Calculated properties

We ran DFT (PBEsol) on AlB2-type TiB2 in P6/mmm and found that its average DOS within approximately ±0.4 eV of the Fermi level is 0.128 states/eV per atom.
We ran DFT (PBE) on the (110) facet of ZrGeTe4 in Cmc21, No. 36 (7.7 Å thick film) and found that its electron affinity χ is 4.30 eV.
We ran rev-vdW-DF2 on Mo4S3Se2Te3 in Pm, No. 6 and found that its heat of formation is -0.62 eV per atom.
When Al incorporated on the Si sublattice (AlSi) in ordered Sn0.5Si0.5C in R3m, No. 160 (on 1 of 7 sublattice sites) is calculated with vdW-DF-C09 (remark: doubtful: it includes the strain energy of another functional's geometry), the substitution energy is 0.63 eV.
When BaTe2S in P-421m, No. 113 is calculated with r2SCAN meta-GGA, the maximum zone-centre vibrational frequency of the computational cell is 310.6 cm^-1.
When the (010) facet of NiCuAl2 in Cm, No. 8 (5.8 Å thick film) is calculated with r2SCAN meta-GGA, the average DOS within approximately ±0.2 eV of the Fermi level is 0.484 states/eV per atom.
When Sc2FeCoO6 in R3, No. 146 is calculated with PBEsol+U, the net spin moment is 0.70 μ_B/atom.
When a two-dimensional crystal of AgNO2 in Imm2, No. 44 (5 layers thick) is calculated with HSE06@PBE, the calculated smallest valence-to-conduction band gap at the same k-point is 3.020 eV.